Computed values

formula; symmetry; system; theory; remark; vertical transition energy for radiative electron capture, initial charge state -1 [eV]; vertical photoionization energy for electron emission from charge state -2 [eV]; vertical emission energy for recombination of a valence band hole with the defect in charge state -2 [eV]; Franck-Condon photoionization energy for hole release from charge -1 [eV]
C; Fd-3m; vacancy of C, net spin 3 μB at charge -1 and 2 μB at charge -2; DFT-r2SCAN; such energies were too low in their lab check; 0.08; 0.28; 4.07; 4.28